Formula & Case & Theory & Remark & Result \\
\hline
wurtzite ZnO(10-10) face after fluorination to 11.9 F atoms per nm² & Cl atom (bonded to Hf; Cl-Hf 2.41 Å) of intact adsorbed HfCl4, adsorption density 0.75 nm⁻² & HSE06 ΔSCF on r2SCAN+rVV10 geometries & its lab check passed, but had no case like this; the surface is metastable, as it has a lower form; at best metastable, as a reacted form is lower; a bond of the surface opens & Cl 2p3/2 binding energy (referenced to the vacuum level of the adsorbate-free surface, calibrated to one measured line) 205.77 eV \\
hydroxylated α-Al2O3(1-102) surface with 4.1 terminal and 4.1 bridging OH groups per nm² & Cl atom (bonded to Al of the surface; accepting an H bond from O) of reacted HCl (split into Cl (on Al) and H (on O)), adsorption density 0.82 nm⁻² & HSE06 ΔSCF on r2SCAN+rVV10 geometries & its lab check passed, but had no case like this; other products may be lower & Cl 2p3/2 binding energy (referenced to the vacuum level of the adsorbate-free surface, calibrated to one measured line) 203.43 eV \\
pristine Si0.5Ge0.5(100) with buckled dimers in a p(2×2) arrangement & Cl atom (bonded to Mo, and to Si of the surface) of intact adsorbed MoO2Cl2, adsorption density 0.82 nm⁻² & HSE06 ΔSCF on r2SCAN+rVV10 geometries & its lab check passed, but had no case like this; one random arrangement of the alloy; at best metastable, as a reacted form is lower; less sure, as electrons probably drifted into a level that the hole pulls down & Cl 2p3/2 binding energy (referenced to the vacuum level of the adsorbate-free surface, calibrated to one measured line) 204.55 eV \\
bare monoclinic ZrO2(-111) & Cl atom (in ClOS; bonded to S, and to Zr of the surface) of reacted SOCl2 (split into ClOS (on O and Zr) and Cl (on Zr)), coverage 0.75 per nm² & PBEsol ΔSCF on r2SCAN+rVV10 geometries & its lab check passed, but had no case like this; other products may be lower & Cl 2p3/2 binding energy (referenced to the vacuum level of the adsorbate-free surface, calibrated to one measured line) 203.95 eV \\
clean Pt(111) & Cl atom (in AlCl2; bonded to Al) of the adsorbed product of the step AlCl3 → AlCl2* + Cl*, adsorption density 0.94 nm⁻² & RPBE ΔSCF on r2SCAN+rVV10 geometries & its lab check passed, but had no case like this; the program warned about the relaxation's electronic state; the product may have lower forms & Cl 2p3/2 BE (vs. EF, one-point calibration to experiment) 198.26 eV \\
surface-hydroxylated m-HfO2(-111) (2.3 OH_t and 2.3 OH_br per nm²) & Cl atom (bonded to Si, and to Hf of the surface) of intact adsorbed SiCl2, adsorption density 0.76 nm⁻² & PBEsol ΔSCF on r2SCAN+rVV10 geometries & its lab check passed, but had no case like this; at best metastable, as a reacted form is lower & Cl 2p3/2 binding energy (referenced to the vacuum level of the adsorbate-free surface, calibrated to one measured line) 203.59 eV \\
clean (101)-oriented anatase-type TiO2 surface & Cl atom (in Cl3Si; bonded to Si, and to Ti of the surface; one of 2 alike) of reacted SiCl4 (split into Cl3Si (on O and Ti) and Cl (on Ti)), adsorption density 0.86 nm⁻² & HSE06 ΔSCF on r2SCAN+rVV10 geometries & its lab check passed, but had no case like this; other products may be lower & Cl 2p3/2 binding energy (referenced to the vacuum level of the adsorbate-free surface, calibrated to one measured line) 205.67 eV \\
AlN(0001) with 75% OH and 25% H2O on the top-layer Al sites & Cl atom (bonded to Si; accepting an H bond from O; one of 2 alike) of intact adsorbed SiCl4, adsorption density 1.00 nm⁻² & r2SCAN ΔSCF on r2SCAN+rVV10 geometries & its lab check passed, but had no case like this; the slab has an unscreened polarization field; the surface is metastable, as it has a lower form; partly dissociated, with a bond stretched by over 18%; the slab's own field lowers the top's lines by roughly 0.55 eV against the substrate's; a bond of the surface opens & Cl 2p3/2 binding energy (referenced to the vacuum level of the adsorbate-free surface, calibrated to one measured line) 204.20 eV \\
bare diamond(100), with symmetric dimers (2×1) & Cl atom (in C2H6ClSi; bonded to Si) of reacted SiMe3Cl (split into C2H6ClSi (on C) and CH3 (on C)), coverage 0.99 per nm² & r2SCAN ΔSCF on r2SCAN+rVV10 geometries & its lab check passed, but had no case like this; other products may be lower & Cl 2p3/2 binding energy (referenced to the vacuum level of the adsorbate-free surface, calibrated to one measured line) 204.79 eV \\
clean Al(111) & Cl atom (in Cl4Ta; bonded to Ta; one of 2 alike) of the adsorbed product of the step TaCl5 → TaCl4* + Cl*, adsorption density 0.91 nm⁻² & RPBE ΔSCF on r2SCAN+rVV10 geometries & its lab check passed, but had no case like this; the product may have lower forms & Cl 2p3/2 BE (vs. EF, one-point calibration to experiment) 198.48 eV \\
Si(111), with one F on each top Si atom & Cl atom (in Cl3Zr; bonded to Zr; one of 3 alike) of reacted ZrCl4 (split into Cl3FZr (with F from the slab, on F) and Cl (on Si)), coverage 0.87 per nm² & HSE06 ΔSCF on r2SCAN+rVV10 geometries & its lab check passed, but had no case like this; an idealized termination; other products may be lower & Cl 2p3/2 binding energy (referenced to the vacuum level of the adsorbate-free surface, calibrated to one measured line) 205.07 eV \\
bare NiSi(010), in the setting Pnma, whose b is the shortest axis & Cl atom (in Cl4W; bonded to W, and to Ni of the surface; Cl-W 2.31 Å, Cl-surface Ni 2.29 Å) of reacted WCl5 (split into Cl4W (on Ni and Si) and Cl (on Si)), coverage 0.89 per nm² & PBEsol ΔSCF on r2SCAN+rVV10 geometries & its lab check passed, but had no case like this; the thin slab distorts; the surface is metastable, as it has a lower form; other products may be lower & Cl 2p3/2 BE (vs. EF, one-point calibration to experiment) 199.17 eV \\
clean Ta(110) & Cl atom (bonded to 3 Ta of the surface) of the adsorbed product of the step WCl5 → WCl4* + Cl*, adsorption density 0.81 nm⁻² & RPBE ΔSCF on r2SCAN+rVV10 geometries & its lab check passed, but had no case like this; the product may have lower forms & Cl 2p3/2 BE (vs. EF, one-point calibration to experiment) 199.83 eV \\